Computed values

* decomposition of surface-bound CF3C(O)O to surface-bound CF2C(O)O and fluorine adatom on Ru(0001): r2SCAN+rVV10//rev-vdW-DF2 (remark: the same calculation in rev-vdW-DF2 missed its lab check) reaction barrier measured from the adsorbed reactant 1.06 eV
* Si2H6(ads) → SiH3SiH2(ads) + H(ads) on Mo(110) at an O precoverage of 8.0 nm⁻², 1.12 nm² cell: r2SCAN+rVV10//rev-vdW-DF2 (remark: the same calculation in rev-vdW-DF2 missed its lab check on clean surfaces' barriers; the layer rearranges into a higher form than its reference, and a lower one may exist; an adsorbate has partly split; an adsorbed state may be short-lived; it may split as it lands) reaction barrier measured from the adsorbed reactant 0.02 eV